First-principles data

With DFT-PBEsol, we obtain for LiLaGeP2 (Pmmm) (remark: doubtful) an average DOS within approximately ±0.2 eV of the Fermi level of 0.290 states/eV per atom.
With rVV10, we obtain for SnSbBr (P3m1) (remark: doubtful: it relaxed to a cell whose proportions differ from the given one's by over 8%) an average DOS within approximately ±0.2 eV of the Fermi level of 0.400 states/eV per atom, a ⟨vF⟩ of 3.790 10⁵ m/s, a single-crystal elastic constant C11 of 39.31 GPa, a single-crystal elastic constant C12 of 31.16 GPa, a single-crystal elastic constant C13 of 24.24 GPa and a single-crystal elastic constant C33 of 38.47 GPa.